HSE06 predicts that V(Mo)^0 (next to 2 Mo and 6 W) in W5Mo3 (Pmm2) (32-atom host supercell, W-rich regime) (remark: doubtful: it includes the strain energy of another functional's geometry) has a defect formation energy of 4.1 eV.
BEEF-vdW gives C(As)^0 in TiNbCAs (P-3m1) (32-atom host supercell, chemical potentials taken from the elemental phases) (remark: doubtful: it includes the strain energy of another functional's geometry) a defect formation energy of 2.3 eV.